Computed values

Rb3TaS2Se2 (Fmm2), neutral Rb vacancy (next to 4 S and 2 Se), 32-atom cell by DD-r2SCANH (remark: doubtful: the run may have ended in a false, metastable or unconverged electronic or spin state) → calculated maximum bandgap in the neighbourhood of the Fermi energy 3.564 eV, calculated HOMO-LUMO gap 0.000 eV
SnGe3Si2N8 (R-3m), Sb substituting for Si, 1 in 4 by HSE06 → calculated maximum bandgap in the neighbourhood of the Fermi energy 1.474 eV, calculated HOMO-LUMO gap 0.000 eV
Cs3PdH5 (P4/mbm) by r2SCAN50 → calculated maximum bandgap in the neighbourhood of the Fermi energy 5.572 eV, calculated HOMO-LUMO gap 5.572 eV
Hg₂Zn₃Se₄Te (#160), neutral Zn monovacancy (next to 4 Se), supercell size: 40 atoms by OFR2 → calculated maximum bandgap in the neighbourhood of the Fermi energy 0.240 eV, calculated HOMO-LUMO gap 0.000 eV